Relaxed structures from a DFT study of these cases:
- the reaction Al(CF3COO)* + F* + CF3COOH(g) → Al(CF3COO)2* + HF(g) at a top Al atom (originally bonded to 5 F) on α-AlF3(01-12) at its fivefold site
- the reaction Al(CF3COO)2* + F* → Al vacancy + AlF(CF3COO)2(g) at a top Al atom (originally bonded to 5 F) on α-AlF3(01-12) at its fivefold site
- the reaction Al* + 3 F* → Al vacancy + AlF3(g) at a top Al atom (originally bonded to 5 F) on α-AlF3(01-12) at its fivefold site
- the reaction Al* + 3 F* + 2 CF3COOH(g) → Al vacancy + AlF(CF3COO)2(g) + 2 HF(g) at a top Al atom (originally bonded to 5 F) on α-AlF3(01-12) at its fivefold site
- the vacancy left by removing a top Al atom (originally bonded to 5 F) and 3 F on α-AlF3(01-12) at its fivefold site
- the etch reaction AlF3(s) + 2 CF3COOH(g) → AlF(CF3COO)2(g) + 2 HF(g) of bulk AlF3 (R-3c)
- a top Al atom (originally bonded to 5 F) carrying 1 CF3COO (the surface has 1 F fewer) on α-AlF3(01-12) at its fivefold site
- a top Al atom (originally bonded to 5 F) carrying 2 CF3COO (the surface has 2 F fewer) on α-AlF3(01-12) at its fivefold site

They can include metastable forms and reference structures, such as a clean host or a free molecule. Learned potentials proposed many of the starting structures, and made any amorphous part.

A slab (Al48C4F148O4), relaxed in r2SCAN+rVV10 with the first 56 atoms held:
204
Lattice="13.872 0 0 0.5614 13.8607 0 0 0 30" pbc="T T F"
F 6.68 0.451 6
F 13.616 0.451 6.001
F 3.353 3.916 6
F 10.285 3.914 6.001
F 6.958 7.379 6.001
F 13.898 7.383 6
F 3.633 10.847 6
F 10.57 10.849 6
F 1.965 0.369 7.363
F 8.901 0.369 7.363
F 3.991 1.794 7.396
F 10.927 1.794 7.397
F 5.574 3.834 7.363
F 12.509 3.834 7.362
F 0.663 5.26 7.395
F 7.6 5.259 7.396
F 2.246 7.3 7.363
F 9.181 7.299 7.362
F 4.272 8.725 7.396
F 11.207 8.725 7.395
F 5.854 10.765 7.363
F 12.791 10.765 7.363
F 0.944 12.19 7.396
F 7.88 12.19 7.396
Al 0.153 0.141 7.579
Al 7.089 0.141 7.579
Al 3.762 3.606 7.579
Al 10.697 3.606 7.58
Al 0.434 7.072 7.579
Al 7.37 7.071 7.579
Al 4.042 10.536 7.579
Al 10.978 10.537 7.579
Al 3.605 0.18 7.966
Al 10.541 0.18 7.967
Al 0.277 3.646 7.966
Al 7.214 3.645 7.967
Al 3.886 7.111 7.966
Al 10.822 7.111 7.965
Al 0.559 10.576 7.966
Al 7.494 10.576 7.966
F 6.93 1.913 8.076
F 13.866 1.913 8.076
F 2.002 3.298 8.083
F 8.938 3.297 8.086
F 3.603 5.378 8.076
F 10.539 5.378 8.075
F 5.611 6.763 8.085
F 12.546 6.763 8.082
F 7.211 8.843 8.075
F 14.147 8.843 8.077
F 2.283 10.227 8.084
F 9.219 10.228 8.083
F 3.883 12.308 8.076
F 10.819 12.308 8.077
F 5.891 13.693 8.084
F 12.827 13.693 8.084
F 4.128 3.338 9.419
F 0.82 6.809 9.422
F 7.735 6.819 9.447
F 4.42 10.272 9.427
F 11.363 10.262 9.419
F 1.096 13.737 9.421
F 8.027 13.717 9.414
F 11.054 3.357 9.465
F 3.292 0.598 9.617
F 10.215 0.628 9.602
F 6.906 4.073 9.607
F 13.831 4.069 9.616
F 3.59 7.533 9.621
F 10.519 7.54 9.611
F 7.187 10.983 9.62
F 14.124 11.004 9.617
F 7.595 1.997 10.834
F 11.495 12.417 10.827
F 5.456 0.589 10.885
F 12.393 0.605 10.867
F 0.67 2.022 10.887
F 2.118 4.065 10.879
F 9.068 4.06 10.945
F 4.272 5.477 10.887
F 11.225 5.475 10.904
F 5.746 7.531 10.925
F 12.687 7.542 10.865
F 7.894 8.936 10.917
F 0.955 8.958 10.886
F 2.416 11.001 10.893
F 9.353 10.986 10.877
F 4.557 12.41 10.892
Al 0.274 0.285 11.131
Al 7.21 0.265 11.125
Al 3.869 3.74 11.135
Al 0.563 7.214 11.137
Al 4.17 10.666 11.146
Al 11.103 10.677 11.129
Al 10.814 3.752 11.229
Al 7.498 7.194 11.202
Al 10.676 0.283 11.308
Al 7.339 3.727 11.326
Al 10.971 7.207 11.332
Al 3.741 0.278 11.353
Al 0.404 3.755 11.354
Al 4.035 7.207 11.364
Al 0.703 10.686 11.353
Al 7.641 10.66 11.359
F 3.481 2.039 11.611
F 10.425 2.032 11.634
F 5.581 3.402 11.581
F 12.538 3.412 11.63
F 7.088 5.482 11.603
F 14.036 5.52 11.613
F 2.276 6.888 11.61
F 9.233 6.862 11.596
F 3.773 8.972 11.621
F 10.728 8.976 11.619
F 5.886 10.348 11.62
F 12.819 10.369 11.617
F 7.389 12.428 11.607
F 14.316 12.45 11.613
F 2.548 13.816 11.615
F 9.492 13.808 11.597
F 6.93 0.715 12.868
F 13.836 0.749 12.87
F 3.547 4.192 12.872
F 7.237 7.627 12.941
F 14.151 7.688 12.879
F 3.881 11.126 12.887
F 10.807 11.218 12.856
F 7.689 3.336 13.011
F 10.569 4.226 13.004
F 11.448 6.899 13.033
F 11.621 13.797 13.022
F 4.125 0.018 13.076
F 0.771 3.498 13.084
F 4.405 6.92 13.085
F 1.086 10.432 13.08
F 8.044 10.414 13.079
F 7.88 5.506 14.149
F 9.449 7.721 14.138
F 11.227 2.099 14.191
F 11.607 9.171 14.218
F 5.697 4.081 14.337
F 2.126 0.681 14.435
F 0.948 5.634 14.438
F 4.581 9.058 14.413
F 8.19 12.527 14.413
F 1.262 12.57 14.429
Al 0.397 0.443 14.511
Al 7.3 0.387 14.521
F 9.068 0.639 14.523
F 4.258 2.136 14.46
Al 3.96 3.875 14.521
F 12.634 4.236 14.455
Al 0.687 7.372 14.531
F 2.428 7.573 14.483
Al 4.297 10.788 14.532
Al 11.246 10.887 14.493
F 6.039 11.012 14.477
F 12.977 11.14 14.453
Al 7.752 7.247 14.632
Al 10.926 3.833 14.744
Al 11.147 7.485 14.743
Al 10.858 0.438 14.773
Al 7.453 3.837 14.784
Al 3.887 0.383 14.924
Al 0.522 3.904 14.919
Al 4.248 7.305 14.929
Al 7.819 10.743 14.921
Al 0.873 10.819 14.922
F 9.212 3.452 14.995
F 5.679 0.042 15.087
F 12.628 0.094 15.063
F 7.129 2.027 15.111
F 0.199 2.084 15.123
F 2.328 3.559 15.085
F 6.035 6.976 15.083
F 12.897 7.051 15.063
F 0.525 9.023 15.126
F 7.556 8.966 15.137
F 2.66 10.473 15.096
F 9.657 10.502 15.087
F 4.133 12.444 15.112
F 3.875 5.509 15.153
F 11.091 12.542 15.163
O 10.477 5.691 15.403
O 8.597 6.646 16.246
F 10.894 8.041 16.321
F 7.208 4.282 16.373
C 9.668 6.066 16.389
F 3.605 0.759 16.517
O 10.744 1.044 16.503
O 11.295 3.231 16.476
F 0.283 4.274 16.522
F 3.969 7.734 16.511
F 0.595 11.235 16.508
F 7.59 11.209 16.502
C 11.134 2.124 17.026
C 10.106 5.754 17.842
F 11.426 5.695 17.933
F 9.581 4.569 18.198
C 11.458 2.015 18.535
F 12.343 1.026 18.707
F 9.642 6.682 18.659
F 11.964 3.135 19.015
F 10.34 1.71 19.201
